Computed values

[r²SCAN] non-crystalline In-Ga oxide of metal composition In:Ga = 1:5, Ga atom (neighbours O at 1.88, 1.93, 2.00 and 2.16 Å; H at 1.55 Å; nearest metal Ga at 2.83 Å; 1.55 Å from the defect) at an O vacancy holding two H (charge +2; as one H on metal and a hydroxyl; the missing O was bonded to 3 Ga; nearest metals Ga at 2.0 Å, Ga at 2.2 Å, Ga at 2.6 Å, Ga at 3.2 Å and Ga at 3.4 Å) (remark: not checked against measurements; a learned potential made the glass; without the cell's charged background, about 0.2 eV higher per unit of positive charge; with the core hole its sign may differ): initial-state Ga 1s binding-energy shift (relative to its element's mean in the defect-free film) = 0.02 eV, initial-state Ga 1s binding-energy shift (relative to the same atom without the defect) = 0.09 eV
[HSE06] F at an interstitial site in amorphous InGaZnO₄ formed by cooling at 270 K/ps, fluoride site at q = -1, bond lengths F–Zn 2.02 and 2.16 Å, F–In 2.22 Å, EF at the CBM, relative to ½F₂ (remark: a learned potential made the glass; not checked against measurements; one site in one model): formation energy (charge -1) = -3.05 eV
[HSE06] the (011) twin boundary in monoclinic ZrO2 (remark: not checked against measurements; may depend on the cell's size): grain boundary energy = 0.661 J/m²
[rev-vdW-DF2] substitutional Ge at the Mo site 4.1 Å below the Si-terminated Mo₃Si(110) surface (remark: this method missed its lab check on pure metals): substitution energy (Ge taken from solid Ge, Mo returned to solid Mo) = 1.69 eV
[r²SCAN] amorphous In-Ga-Zn oxide (In:Ga:Zn = 4:1:1), O atom (bonded to 3 In and 1 Zn; 3.55 Å from the defect) at interstitial H (charge -1; as a hydroxyl; nearest metals In at 2.6 Å, In at 2.6 Å, Zn at 2.7 Å, In at 2.8 Å and In at 2.8 Å) (remark: such values missed their lab check; a learned potential made the glass; metals trap two of the electrons, and in HSE06 such forms are almost never as stable as charge +1): quadrupole coupling C_Q of ¹⁷O = -2.93 MHz, field-gradient asymmetry η = 0.79
[ωB97X-D3(BJ)] WF₆ + SiCl(OSiH₃)₃ → WClF₅ + SiF(OSiH₃)₃ transition state (gas phase), singlet path; second reactant: a molecular model of a chloride; surface modeled: silica: Si-F distance (forming bond) = 1.81 Å, Si-F Mayer bond order (forming bond) = 0.59
[transition-state theory with Eckart tunneling on ωB97M-V//ωB97X-D3(BJ)] gas-phase protolysis Pt(MeCp)(CH3)3 + HCl → Pt(CH3)3Cl + MeCpH, MeCpH: 1-methylcyclopentadiene (remark: this method missed its lab check on rates; a lower saddle may exist): log10 of the reaction probability per collision (100 °C, high-pressure limit) = -15.0, log10 of the reaction probability per collision (200 °C, high-pressure limit) = -12.7, log10 of the reaction probability per collision (300 °C, high-pressure limit) = -11.2, log10 of the reaction probability per collision (400 °C, high-pressure limit) = -10.2
[PBEsol ΔSCF on r2SCAN+rVV10 geometries] bare TiN(100), N atom (in N2; bonded to N, and to Ti of the surface) of reacted N2O (split into N2 (on Ti) and O (on Ti)), coverage 0.86 per nm² (remark: not checked against measurements; other products may be lower): core-level N 1s binding-energy shift (relative to N bonded to N and O in gaseous N2O, after adding the adsorbate-free surface's work function) = -9.14 eV